{"formula": "tetragonal BaPtSi3", "sg": "I4mm", "xc": "PBEsol", "average DOS within approximately ±0.2 eV of the Fermi level [states/eV per atom]": 0.332, "intraband plasma frequency ωp (isotropic average) [eV]": 4.565, "intraband plasma energy for polarisation parallel to the basal plane [eV]": 4.911, "free-carrier plasma energy in the c direction [eV]": 3.779, "directionally averaged resistivity–mean free path product [10⁻¹⁶ Ω m²]": 16.48, "product of resistivity and electron mean free path in the ab plane [10⁻¹⁶ Ω m²]": 14.67}
{"formula": "hexagonal ordered Sn0.5Ge0.5", "sg": "P6_3mc", "case": "-1% uniaxial deformation along [0001]", "xc": "mBEEF", "average DOS within approximately ±0.2 eV of the Fermi level [states/eV per atom]": 0.032}
{"formula": "orthorhombic Zr4CN", "sg": "Cmmm", "case": "+2% biaxial strain in (010), no Poisson relaxation", "xc": "TM", "average DOS within approximately ±0.2 eV of the Fermi level [states/eV per atom]": 0.593, "average in-plane stress (tensile positive) [GPa]": 7.802}
{"formula": "orthorhombic PtCo2", "sg": "Cmcm", "xc": "r²SCAN", "average DOS within approximately ±0.2 eV of the Fermi level [states/eV per atom]": 0.766, "DOS spin polarization near EF [%]": -61.11, "maximum local spin moment [μB]": 2.059}
{"formula": "Rh2ZnGe", "sg": "Fm-3m", "xc": "rev-vdW-DF2", "average DOS within approximately ±0.2 eV of the Fermi level [states/eV per atom]": 0.484, "Fermi velocity averaged over the Fermi surface [10⁵ m/s]": 3.994}
{"formula": "monoclinic AuGeTe4", "sg": "C2/m", "case": "+2.4% isotropic strain within the (010) plane", "xc": "BEEF-vdW", "average DOS within approximately ±0.2 eV of the Fermi level [states/eV per atom]": 0.545, "average in-plane stress (tensile positive) [GPa]": 0.830}
{"formula": "CaLaAuCu", "sg": "P3m1", "case": "on the lattice of CaLaIrCu", "xc": "LDA", "average DOS within approximately ±0.2 eV of the Fermi level [states/eV per atom]": 0.906, "Fermi velocity averaged over the Fermi surface [10⁵ m/s]": 2.601}
{"formula": "MgPd2Cd", "sg": "Fm-3m", "xc": "r2SCAN+D3(BJ)-ATM", "average DOS within approximately ±0.2 eV of the Fermi level [states/eV per atom]": 0.389, "Fermi velocity averaged over the Fermi surface [10⁵ m/s]": 8.531, "intraband plasma frequency ωp (isotropic average) [eV]": 7.466, "directionally averaged resistivity–mean free path product [10⁻¹⁶ Ω m²]": 8.710}